{"compound": "SiCl₄ on silicon-terminated tetragonal MoSi₂(112) with a pre-existing PF₃ coverage of 4.0 per nm²", "system": "surface cell area 1.24 nm²", "method": "rev-vdW-DF2", "remark": "this method missed its lab check on clean surfaces; the surface itself rearranges; the layer rearranges into a lower form than its reference; an adsorbed state may be short-lived; the layer has a lower arrangement that the search missed; the search may have missed a lower arrangement of the layer", "adsorption energy (negative values indicate binding) [eV]": -0.33, "ΔE_ads relative to the clean surface (positive = weaker adsorption) [eV]": 0.08}
{"compound": "ZnEt2 adsorbed on fluorinated bixbyite Y2O3(111), with 9.3 F per nm²", "system": "adsorbed without dissociation, 0.52/nm²", "method": "rev-vdW-DF2//r2SCAN+rVV10", "remark": "not checked against measurements; one of several forms of this termination", "E_ads (negative for stable adsorption) [eV]": -0.65}
{"compound": "MoO₂Cl₂ adsorbate on Si-terminated Mo₃Si(110) bearing 5.9 I atoms nm⁻²", "system": "surface cell area 1.35 nm²", "method": "RPBE//rev-vdW-DF2", "remark": "the same calculation in rev-vdW-DF2 missed its lab check on clean surfaces", "adsorption energy (negative values indicate binding) [eV]": 1.50}
{"compound": "MeOH adsorbed on fluorinated α-Al2O3(0001), with 5.1 terminal F and 5.1 bridging F per nm²", "system": "adsorbed without dissociation, 0.73/nm²", "method": "rev-vdW-DF2//r2SCAN+rVV10", "remark": "not checked against measurements; a bond of the surface opens", "E_ads (negative for stable adsorption) [eV]": -1.42}
{"compound": "CF₂ on 1 ML F-capped Si(111) (one F atop each top Si)", "system": "adsorbed without dissociation, 0.87/nm²", "method": "rev-vdW-DF2//r2SCAN+rVV10", "remark": "not checked against measurements; an idealized termination; at best metastable, as a reacted form is lower in r2SCAN+rVV10", "E_ads (negative for stable adsorption) [eV]": -0.13}
{"compound": "C₅H₅N on bare Ni(100)", "system": "adsorbed without dissociation, 1.04/nm²", "method": "vdW-DF2", "remark": "the same calculation in r2SCAN+rVV10 missed its lab check", "E_ads (negative for stable adsorption) [eV]": -0.90}
{"compound": "SiHCl3 adsorbed on Si-terminated IrSi(011) (axes b < a < c) precovered with 2.5 CH2CHCH2 per nm²", "system": "1.57 nm² cell", "method": "optB88-vdW//rev-vdW-DF2", "remark": "the same calculation in rev-vdW-DF2 missed its lab check on clean surfaces", "adsorption energy (negative values indicate binding) [eV]": -0.52, "ΔE_ads relative to the clean surface (positive = weaker adsorption) [eV]": 0.03}
{"compound": "BH₂OC(CH₃)(CHC(CH₃)(O)) adsorbate on Rh(100)", "method": "optB88-vdW//rev-vdW-DF2", "remark": "the same calculation in rev-vdW-DF2 missed its lab check; a lower, chelated state may have been missed; some starts fell apart, so it may be short-lived", "adsorption energy (negative values indicate binding) [eV]": -2.09, "energy of formation from BH₃(g), H₂O(g), CH₄(g) and H₂(g) [eV]": 1.38}
{"compound": "RuCp2 adsorbed on Al-terminated RuAl(100) precovered with 3.1 CH3CH(CH2)CH3 per nm²", "system": "surface cell area 1.61 nm²", "method": "r2SCAN+rVV10//rev-vdW-DF2", "remark": "the same calculation in rev-vdW-DF2 missed its lab check on clean surfaces", "adsorption energy (negative values indicate binding) [eV]": -0.72, "ΔE_ads relative to the clean surface (positive = weaker adsorption) [eV]": -0.13}
{"compound": "adsorbed MoO₂Cl₂ on fluorinated monoclinic-phase ZrO₂(001) with a bridging F density of 7.5 nm⁻²", "system": "adsorbed without dissociation, 0.93/nm²", "method": "r2SCAN+rVV10", "remark": "not checked against measurements", "E_ads (negative for stable adsorption) [eV]": -2.06}
{"compound": "adsorbed CH₃NCCH₂ on Al-terminated Ni₂Al₃(101̄1)", "method": "rev-vdW-DF2", "remark": "this method missed its lab check", "adsorption energy (negative values indicate binding) [eV]": -3.22, "E_form (ref. CH₄(g), NH₃(g), H₂(g)) [eV]": 1.89}
{"compound": "SiH₃CH₃ adsorbed on Co/Si-terminated CoSi(100) precovered with 0.6 iPr-dad per nm²", "system": "1.56 nm² cell, iPr-dad: 1,4-diisopropyl-1,4-diazabutadiene", "method": "RPBE//rev-vdW-DF2", "remark": "the same calculation in rev-vdW-DF2 missed its lab check on clean surfaces; an adsorbed state may be short-lived; it may split as it lands", "adsorption energy (negative values indicate binding) [eV]": -0.50}
{"compound": "O2 adsorbed on GaN(10-10), with one OH on each top Ga and one H on each top N", "system": "coverage 1.01 per nm², intact", "method": "RPBE-D3//r2SCAN+rVV10", "remark": "not checked against measurements", "E_ads (negative for stable adsorption) [eV]": -0.12}
{"compound": "SiH2Cl2 adsorbed on Si-terminated MnP-type RhSi(011) (axes b < a < c) precovered with 4.4 PF3 per nm²", "system": "surface cell area 1.58 nm²", "method": "rev-vdW-DF2", "remark": "this method missed its lab check on clean surfaces", "adsorption energy (negative values indicate binding) [eV]": -0.31}
{"compound": "BCl₃ on H-covered Co(0001) (θ_H = 1 ML, fcc hollows)", "system": "adsorbed without dissociation, 1.19/nm²", "method": "vdW-DF2", "remark": "not checked against measurements", "E_ads (negative for stable adsorption) [eV]": -0.35}
{"compound": "HBr adsorbed on GaAs(100)-(2×2), ending in As-S pairs", "system": "coverage 0.78 per nm², intact", "method": "r2SCAN+rVV10", "remark": "not checked against measurements", "E_ads (negative for stable adsorption) [eV]": -0.41}